ruthenium native-oxide model, a disordered RuO$_{2}$ layer on Ru(0001) with an OH density of 3.8 per nm², against amorphous SiO$_{2}$ with an OH density of 4.1 per nm², initial uptake of dicarbonyl(cyclopentadienyl)(ethyl)ruthenium with no inhibitor, partial pressure of the precursor: 10 Pa by transition-state theory on optB88-vdW//r2SCAN+rVV10 (no better than guessing on published processes) (remark: r2SCAN+rVV10 missed its lab check on sticking probabilities; first steps on ideal surfaces, not a film's selectivity; one patch of a glass that a learned potential made; the slab has a lower form; this approach missed its lab check on selectivity; uptake on SiO2 is rough) -> log10 of the uptake rate on oxidised Ru over that on SiO2 (150 °C) 2.7